{"formula": "monoclinic GeSi3C3Sn", "sg": "Cm", "xc": "PBEsol on HSE06 bands + SOC", "remark": "doubtful", "hole mobility μh normal to the plane of strain at 300 K [cm²/Vs]": 51.97}